crystal; symmetry; system; theory; remark; result
intermediate in the aqueous cleavage of the Si-H bond of Si(OH)2F-H by HF2⁻; -; "3 further explicit waters, etchant at 1 mol/L, associative path; at this point: adduct"; B3LYP-D4/C-PCM; -; d(Si–H) for the bond to the leaving group 1.478 Å
gas-phase electron-impact dissociative ionization C₃H₆ + e⁻ → CH₃CHCH⁺ (rearranged) + H + 2e⁻; -; parent molecule: propene; CCSD(T)//ωB97X-D3(BJ); -; Eth (thermochemical, 0 K) 12.13 eV
gaseous BaMe2; -; name: dimethylbarium; PBE0-D3(BJ)//ωB97X-D3(BJ); not checked against measurements; "IE_v 6.67 eV; adiabatic ionization energy (AIE) 6.23 eV; electron affinity (vertical) 0.55 eV; AEA 0.60 eV; VDE (anion) 0.61 eV"
monoclinic HfO₂; P2₁/c, monoclinic; Pb_Hf, charge -2, atom: Pb with 7 O at 2.25 to 2.55 Å, part of the defect; HSE06 ΔSCF on r²SCAN geometries; "such values missed their lab check, which had only other elements; the frozen core may make Pb's shifts too large"; Pb 4f core-level binding energy shift relative to substitutional Pb on the Hf site in charge state 0 -2.01 eV
aqueous conversion of [Ni(C6H6NO6)(H2O)2]⁻ (octahedral, triplet, ligand bound by 1 amine N and 3 carboxyl O) to [Ni(C6H6NO6)(H2O)3]⁻ (octahedral, triplet, ligand bound by 1 amine N and 2 carboxyl O); -; "balanced by liquid water; ligand, in any protonation state: nitrilotriacetate"; PBE0-D3(BJ)/SMD//B3LYP-D4 with no outer waters; not checked against measurements; standard free energy change ΔG° at 25 °C 25.2 kJ/mol
gas-phase ion-pair dissociation e⁻ + SnH₃(SiH₃) → SnH₂(SiH₃)⁺ + H⁻ + e⁻; -; -; PBE0-D3(BJ)//ωB97X-D3(BJ); not checked against measurements; Eth (thermochemical, 0 K) 9.64 eV
2H-AlN; -; Si_N, most favourable atomic arrangement for each defect charge; DFT-r2SCAN; not checked against measurements; "relaxation volume in charge state +1 with the Fermi level at the valence band maximum 16.7 Å3; trace of the relaxation volume tensor for q = +1, EF at the CBM 23.5 Å3; rate of change of the formation energy with equibiaxial tensile strain in (001), charge +1, Fermi level at the top of the valence band -283 meV/%; minimum ∂E_form/∂ε over orientations, uniaxial tension along [100] with lateral relaxation, charge state +1, Fermi level at Ev -125 meV/%; formation energy change per unit tensile strain under [100] uniaxial stress, highest value over orientations, q = +1, EF at the valence band maximum -53 meV/%"
Mo(NH)(OH)*-to-Mo(H₂O)N* conversion on Mo/N-terminated beta-Mo₂N(001); -; -; harmonic transition-state theory on r²SCAN+rVV10//rev-vdW-DF2; the same calculation in rev-vdW-DF2 missed its lab check on barriers; "log10 of the rate constant of the forward reaction in s⁻¹ at 200 °C -11.3; log10 of the rate constant of the forward reaction in s⁻¹ at 300 °C -6.9; log10 of the rate constant of the forward reaction in s⁻¹ at 400 °C -3.9; log10 of the reverse rate constant in s⁻¹ at 300 °C 5.6"